Simulation summary

gaseous TaCl3Br⁺, singlet, cation of: bromotrichlorotantalum
functional: ωB97X-D3(BJ)
Hirshfeld charge q(Ta): 0.71 e
charge on each chlorine atom by Hirshfeld partitioning: 0.06 e
Hirshfeld charge q(Br): 0.12 e

gaseous TaCl5(C2H4)⁺, doublet, rearranged, cation of: pentachloro(ethylene)tantalum
functional: ωB97X-D3(BJ)
Hirshfeld charge q(Ta): 0.65 e
least positive chlorine partial atomic charge (Hirshfeld): -0.01 e
max. Hirshfeld charge on one Cl atom: 0.06 e
Ta Hirshfeld spin population: 0.01
lowest spin population on an individual chlorine atom from Hirshfeld analysis: 0.00
max. Hirshfeld spin on any one Cl atom: 0.17